First-principles data

MgVRuCo in F-43m, cubic, neutral ruthenium-on-magnesium antisite (Ru_Mg), 32-atom supercell, referenced to the pure elements
functional: PET-OMat-S (machine-learned potential)
defect formation enthalpy ΔHf: 1.07 eV

Ni3Al8 in C2/m, monoclinic, neutral nickel vacancy (V_Ni) (next to 11 Al and 1 Ni), supercell size: 33 atoms
functional: PBEsol
density of states within about 0.4 eV of the Fermi energy: 0.474 states/eV per atom

MnNi5Zn6 in Immm, orthorhombic, (001) face, 11.3 Å thick
functional: HSE06
remark: doubtful: it includes the strain energy of another functional's geometry
surface energy γ: 1.57 J m-2

Cs2SrSn2Se4 in C2/m, monoclinic, (010) face, 6.3 Å thick
functional: HISS
remark: doubtful: the cells may differ in a second way, such as a distortion that only some of them made, so their differences needn't come from the stated change
ionisation energy: 4.95 eV

HfInN2 in P4/nmm
functional: BEEF-vdW
calculated Eg: 0.00 eV

PtTe in R-3m, rhombohedral, tin substitutional on platinum (Sn_Pt), 25% Sn substitution
functional: r²SCAN
density of states within about 0.4 eV of the Fermi energy: 0.540 states/eV per atom

ScNi4As2 in P42/mnm, tetragonal
functional: HSEsol
density of states within about 0.4 eV of the Fermi energy: 0.484 states/eV per atom

Mn2AuC in R-3m, (11-20) surface, 7.2 Å film
functional: HSE03
density of states within about 0.2 eV of the Fermi energy: 0.355 states/eV per atom
spin polarization near the Fermi level: -13.59 %
maximum local spin moment: 3.446 μB

YSi3 in I4/mmm, tetragonal, bismuth substitutional on yttrium (Bi_Y) (12-fold site), 1 of 8 replaced
functional: LDA
remark: doubtful: it includes the strain energy of another functional's geometry
substitutional energy: 4.70 eV

Ti3Se in I-4, tetragonal
functional: r²SCAN
density of states within about 0.4 eV of the Fermi energy: 0.777 states/eV per atom

CrPd3Au in C2/c, (110) surface, 8.6 Å film
functional: PET-OMat-S (machine-learned potential)
remark: not the ground state
surface energy γ: 1.48 J m-2

Ca2IrCuN in P4/mmm, neutral Cu interstitial, 30-atom cell
functional: r²SCAN
maximum displacement of a host atom from its unrelaxed position: 0.798 angstrom

VMn5Ga4 in P4/mmm, (110) surface, 8.0 Å film
functional: PBEsol
remark: doubtful
calculated Eg: 0.00 eV

ZrNiInSe3 in Cmcm, neutral Ni vacancy, 36-atom cell, from the pure elements
functional: optB88-vdW
remark: doubtful: it includes the strain energy of another functional's geometry
defect formation enthalpy ΔHf: 0.20 eV

γ-Mg2GeO4, lead substitutional on germanium (Pb_Ge), 1 of 8 replaced
functional: HSE06
calculated largest spacing between adjacent energy levels near the Fermi level: 4.133 eV
calculated energy separation between the highest filled and lowest empty states: 4.133 eV
experiment: Mg2GeO4 (spinel, Fd-3m): optical gap 5.1 eV (film, spectroscopic ellipsometry)

LiFeTi2O6 in R3, rhombohedral
functional: PBEsol
remark: not the ground state
directionally averaged hole effective mass (harmonic mean): 2.323 m_0
GH: 72.03 GPa
VRH-averaged elastic modulus E: 187.3 GPa
elastic constant C11: 290.4 GPa
elastic constant C12: 129.3 GPa
elastic constant C13: 82.84 GPa

Ta3NbW8 in P3m1, trigonal, neutral tungsten vacancy (V_W) (site 2 of 8), supercell size: 36 atoms
functional: PBEsol
density of states within about 0.4 eV of the Fermi energy: 0.602 states/eV per atom

V4ZnGeC2 in P-6m2, hexagonal, (11-20) face, 7.3 Å thick
functional: PBEsol
density of states within about 0.2 eV of the Fermi energy: 0.866 states/eV per atom

SrPtAs, (11-20) film, about 11 Å thick (on the ordered crystal's own axes), with Ba for the outermost Sr
functional: r²SCAN
E_vac − EF: 3.17 eV

RbHgBiBr6 in P312, trigonal, neutral fluorine at an interstitial site (F_i), 27-atom supercell, referenced to the pure elements
functional: SCAN+rVV10
remark: doubtful: it includes the strain energy of another functional's geometry
defect formation enthalpy ΔHf: -1.49 eV

Ba2IrO3 in Immm, orthorhombic, (010) face, 8.0 Å thick
functional: HSE03
remark: doubtful: it includes the strain energy of another functional's geometry
surface energy γ: 0.93 J m-2

WMoCr in P4/nmm, (100) surface, 6.1 Å film
functional: PBEsol
surface energy γ: 3.70 J m-2

AgCrTe2 in R-3m, rhombohedral, (10-10) face, 5.7 Å thick
functional: r2SCAN+rVV10
remark: doubtful: it includes the strain energy of another functional's geometry
surface energy γ: 0.57 J m-2

Cd3Zn4O7 in Cm, monoclinic, magnesium substitutional on zinc (Mg_Zn) (site 1 of 4), 1 of 12 replaced
functional: r²SCAN
calculated largest spacing between adjacent energy levels near the Fermi level: 0.302 eV
calculated energy separation between the highest filled and lowest empty states: 0.302 eV

Zr5In in Cmmm, (100) surface, 6.6 Å film
functional: PBEsol
density of states within about 0.2 eV of the Fermi energy: 1.466 states/eV per atom

VSe in Cmcm, orthorhombic, platinum substitutional on vanadium (Pt_V), 1 of 16 replaced
functional: r²SCAN
remark: doubtful
substitutional energy: 2.91 eV

half-Heusler ZrNiBi
functional: PBEsol
atomic volume: 19.8 Å3/atom

Mg5Y3 in Cmmm, orthorhombic, neutral magnesium self-interstitial (Mg_i), supercell size: 32 atoms
functional: r²SCAN
remark: doubtful: the result may have an error that comes from the set-up or the analysis
maximum displacement of a host atom from its unrelaxed position: 2.777 angstrom

LaInAl in P31m, trigonal, silver substitutional on indium (Ag_In), 1 of 9 replaced
functional: r²SCAN
lattice constant a: 7.663 angstrom
lattice parameter c: 4.592 angstrom
mean dopant-site bond length (CN = 4): 2.872 angstrom
relative variation of the volume per atom: -0.837 %

La2Rh4ZnGa3 in P-4m2, tetragonal, lithium substitutional on zinc (Li_Zn), 1 of 4 replaced
functional: PBEsol
substitutional energy: 0.41 eV

Cd5ZnS4Se2 in Pmm2
functional: PBEsol
me*: 0.09 m_0

MoCoGa in F-43m, cubic
functional: HISS
me*: 0.09 m_0